Calculated properties

Calculations on the (110) As₂CrV surface (Pmc2₁) (slab thickness = 14.4 Å) with GGA-PBEsol yield a net moment of 0.07 μB per atom.
Calculations on a sheet of MoReSe4 (Cm) (1 layer) with MACE-MPA-0 (machine-learned potential) (remark: doubtful: it includes the strain energy of another functional's geometry) yield an energy of formation of -0.45 eV per atom.